First-principles data

r2SCAN meta-GGA run on titanium trialuminide (space group I4/mmm), diffusion of interstitial I, I sits on an Al site and kicks that Al out at equilibrium, highest saddle for migration in the (001) plane, coordination 5 Al, 3 Ti, off-site Al host atoms finished: vibrational quantum of I for the lower of two modes orthogonal to the reaction coordinate (rigid host) = 20 meV, energy ħω of the higher of the two I modes transverse to the diffusion path (frozen lattice) = 20 meV